Computed values

Ag2SnSe3 (space group Imm2) by rev-vdW-DF2 → volume 29 Å³/atom
tantalum vanadium tungsten silicide (TaVWSi6) (space group Fmm2, orthorhombic) by rSCAN → formation energy -0.3 eV/atom
zinc silicon nitride (ZnSiN2) (space group R-3m, rhombohedral) by PBEsol → mean electron effective mass 0.43 m_e
Ni2V2CaBaSb4 (space group C222, orthorhombic) by vdW-DF → net magnetic moment 0.3 μB/atom